compound  symmetry  system  method  theoretical energy gap [eV]
Ba3RuO7  P4/mbm  start: HSE06  GW (G0W0 from HSE06)  0.41
PbUF6  Fm-3m  -  HSE06  3.59
yavapaiite-type BaGe(PO4)2  -  -  HSE06  6.63
BiTa3O9  P21/m  -  HSE06  4.29
Ca3Pt4Cd8  Fm-3m  -  HSE06  0.00
BaLaInO4 (barium lanthanum indate)  Pca21  -  r2SCAN  3.36
Sc2GeTe4  R-3m  -  HSE06  1.25
K4HfSe4  P42/nmc  -  HSE06  3.68